Simulation summary

According to HSE06-D3(BJ)//r2SCAN+rVV10, the reaction O-H* + Si2Cl6 → O-Si(SiCl3)Cl2* + HCl (first ligand exchange; SiCl3 = trichlorosilyl) on hydroxylated α-Al$_{2}$O$_{3}$(0001) surface bearing 5.1 terminal OH and 5.1 bridging OH per nm² (cell area 1.37 nm²) has a theoretical gap of the thin slab with its surface states (before the step) of 6.73 eV, a highest occupied level of the slab (before the step, relative to vacuum) of -8.36 eV, a lowest unoccupied level of the slab (before the step, relative to vacuum) of -1.63 eV, a theoretical gap of the thin slab with its surface states (at the transition state) of 6.04 eV, a theoretical gap of the thin slab with its surface states (after the step, with any gaseous product gone) of 6.44 eV and a highest occupied level of the slab (after the step, with any gaseous product gone, relative to vacuum) of -8.36 eV. At the HSE06-D3(BJ)//r2SCAN+rVV10 level, the reaction OH* + NH3 → NH2* + H2O (surface group's replacement) on hydroxylated monoclinic HfO2(-111), with 2.3 terminal OH and 2.3 bridging OH per nm² (1.31 nm² cell) shows a theoretical gap of the thin slab with its surface states (before the step) of 5.93 eV, a highest occupied level of the slab (before the step, relative to vacuum) of -7.76 eV, a lowest unoccupied level of the slab (before the step, relative to vacuum) of -1.83 eV, a theoretical gap of the thin slab with its surface states (after the step, with any gaseous product gone) of 4.71 eV, a highest occupied level of the slab (after the step, with any gaseous product gone, relative to vacuum) of -6.27 eV and a lowest unoccupied level of the slab (after the step, with any gaseous product gone, relative to vacuum) of -1.56 eV.